Q: What does r2SCAN with spin-orbit coupling give for ordered Sn₀.₅Ge₀.₅Te (Cm)?
A: The VBM spin splitting (r2SCAN) is 57 meV, the conduction-band-edge spin splitting calculated with r²SCAN is 82 meV, the Rashba parameter at the conduction band minimum (r2SCAN) is 2.09 eV Å, the proportion of conduction band edge spin polarization along one axis, r2SCAN meta-GGA is 56 % and the r2SCAN VBM valley splitting is 57 meV.

Q: What does r2SCAN with spin-orbit coupling give for Cs2TeO3 (P-3)?
A: The VBM spin splitting (r2SCAN) is 0.000 meV, the αR (VBM, r2SCAN) is 0.00 eV Å, the conduction-band-edge spin splitting calculated with r²SCAN is 0.000 meV, the Rashba parameter at the conduction band minimum (r2SCAN) is 0.00 eV Å and the r2SCAN VBM valley splitting is 0.000 meV.

Q: What does r2SCAN with spin-orbit coupling give for PbZn₁₁P₄I₁₂ (Pm)?
A: The VBM spin splitting (r2SCAN) is 109 meV, the αR (VBM, r2SCAN) is 0.74 eV Å, the single-axis spin fraction at the valence band edge in r²SCAN is 99 %, the r²SCAN-calculated overall uniaxial share of spin polarisation at the valence band edge is 99 % and the conduction-band-edge spin splitting calculated with r²SCAN is 44 meV.

Q: What does r2SCAN with spin-orbit coupling give for HgGeTe5 (I-4)?
A: The VBM spin splitting (r2SCAN) is 94 meV, the αR (VBM, r2SCAN) is 0.51 eV Å, the single-axis spin fraction at the valence band edge in r²SCAN is 67 %, the r²SCAN-calculated overall uniaxial share of spin polarisation at the valence band edge is 65 % and the conduction-band-edge spin splitting calculated with r²SCAN is 76 meV.

Task: estimate the r2SCAN with spin-orbit coupling result for KAlTe₂ (I4̄2d).
Answer: VBM spin splitting (r2SCAN) 15 meV, αR (VBM, r2SCAN) 0.27 eV Å, single-axis spin fraction at the valence band edge in r²SCAN 50 %, conduction-band-edge spin splitting calculated with r²SCAN 0.000 meV and Rashba parameter at the conduction band minimum (r2SCAN) 0.03 eV Å

Task: estimate the r2SCAN with spin-orbit coupling result for CsBiF₄ (Cmc2₁).
Answer: VBM spin splitting (r2SCAN) 3 meV, αR (VBM, r2SCAN) 0.12 eV Å, single-axis spin fraction at the valence band edge in r²SCAN 100 %, r²SCAN-calculated overall uniaxial share of spin polarisation at the valence band edge 100 % and conduction-band-edge spin splitting calculated with r²SCAN 104 meV

Q: What does r2SCAN with spin-orbit coupling give for GaSeBr (P3m1)?
A: The VBM spin splitting (r2SCAN) is 0.000 meV, the αR (VBM, r2SCAN) is 0.00 eV Å, the conduction-band-edge spin splitting calculated with r²SCAN is 6 meV, the Rashba parameter at the conduction band minimum (r2SCAN) is 0.37 eV Å and the proportion of conduction band edge spin polarization along one axis, r2SCAN meta-GGA is 50 %.

Task: estimate the r2SCAN with spin-orbit coupling result for YSbO2I2 (Cm).
Answer: VBM spin splitting (r2SCAN) 183 meV, conduction-band-edge spin splitting calculated with r²SCAN 17 meV, Rashba parameter at the conduction band minimum (r2SCAN) 0.48 eV Å, proportion of conduction band edge spin polarization along one axis, r2SCAN meta-GGA 54 % and r2SCAN VBM valley splitting 183 meV

Q: What does r2SCAN with spin-orbit coupling give for CsAu (Pm3̄m)?
A: The VBM spin splitting (r2SCAN) is 0.000 meV, the αR (VBM, r2SCAN) is 0.00 eV Å, the conduction-band-edge spin splitting calculated with r²SCAN is 0.000 meV, the Rashba parameter at the conduction band minimum (r2SCAN) is 0.00 eV Å and the r2SCAN VBM valley splitting is 0.000 meV.

Q: What does r2SCAN with spin-orbit coupling give for ordered ScOI₀.₅Cl₀.₅ (Pmm2)?
A: The VBM spin splitting (r2SCAN) is 0.000 meV, the αR (VBM, r2SCAN) is 0.01 eV Å, the conduction-band-edge spin splitting calculated with r²SCAN is 0.000 meV, the Rashba parameter at the conduction band minimum (r2SCAN) is 0.00 eV Å and the r2SCAN VBM valley splitting is 0.000 meV.

Task: estimate the r2SCAN with spin-orbit coupling result for Bi3Te2Cl5 (P3).
Answer: VBM spin splitting (r2SCAN) 70 meV, conduction-band-edge spin splitting calculated with r²SCAN 9 meV, Rashba parameter at the conduction band minimum (r2SCAN) 0.31 eV Å, proportion of conduction band edge spin polarization along one axis, r2SCAN meta-GGA 50 % and overall single-axis fraction of the CBM spin texture (r2SCAN) 50 %

Q: What does r2SCAN with spin-orbit coupling give for Cs₂TlAsI₆ (R3̄)?
A: The VBM spin splitting (r2SCAN) is 0.000 meV, the αR (VBM, r2SCAN) is 0.00 eV Å, the conduction-band split-off energy (r2SCAN) is 0.579 eV, the conduction-band-edge spin splitting calculated with r²SCAN is 0.000 meV and the Rashba parameter at the conduction band minimum (r2SCAN) is 0.00 eV Å.

Q: What does r2SCAN with spin-orbit coupling give for Ba₁₁Sb₃Te₅F₂₁ (P3m1)?
A: The VBM spin splitting (r2SCAN) is 142 meV, the conduction-band-edge spin splitting calculated with r²SCAN is 3 meV, the Rashba parameter at the conduction band minimum (r2SCAN) is 0.33 eV Å, the proportion of conduction band edge spin polarization along one axis, r2SCAN meta-GGA is 50 % and the overall single-axis fraction of the CBM spin texture (r2SCAN) is 50 %.

Task: estimate the r2SCAN with spin-orbit coupling result for K₃InSbAs (Pmc2₁).
Answer: VBM spin splitting (r2SCAN) 0.000 meV, αR (VBM, r2SCAN) 0.06 eV Å, single-axis spin fraction at the valence band edge in r²SCAN 100 %, r²SCAN-calculated overall uniaxial share of spin polarisation at the valence band edge 100 % and conduction-band-edge spin splitting calculated with r²SCAN 0.000 meV

Q: What does r2SCAN with spin-orbit coupling give for Ge2Te3I4 (P-3m1)?
A: The VBM spin splitting (r2SCAN) is 0.000 meV, the αR (VBM, r2SCAN) is 0.00 eV Å, the conduction-band-edge spin splitting calculated with r²SCAN is 0.000 meV, the Rashba parameter at the conduction band minimum (r2SCAN) is 0.00 eV Å and the r2SCAN VBM valley splitting is 0.000 meV.

Task: estimate the r2SCAN with spin-orbit coupling result for AuSiP (R3m).
Answer: VBM spin splitting (r2SCAN) 16 meV, αR (VBM, r2SCAN) 0.24 eV Å, single-axis spin fraction at the valence band edge in r²SCAN 86 %, r²SCAN-calculated overall uniaxial share of spin polarisation at the valence band edge 45 % and conduction-band-edge spin splitting calculated with r²SCAN 90 meV